* ScCrO$_{3}$ [Pnma]: r2SCAN+U+rVV10 K$_{0}$ 222 GPa
* BiScSe$_{3}$ [P2$_{1}$/m]: r2SCAN+rVV10 K$_{0}$ 38 GPa
* Li$_{3}$RhH$_{4}$ [Cmcm]: r²SCAN K$_{0}$ 42 GPa
* P$_{4}$S$_{5}$ [P2$_{1}$]: r²SCAN K$_{0}$ 6 GPa
* AuTi5N4 [R-3m]: r²SCAN K$_{0}$ 239 GPa
* Ca$_{23}$Hf$_{4}$TaO$_{32}$ [Cmmm]: r²SCAN K$_{0}$ 110 GPa
* B82-Zr$_{2}$Al: PBEsol K$_{0}$ 110 GPa
* Mg4TiN4 [P-1]: r2SCAN+rVV10 K$_{0}$ 134 GPa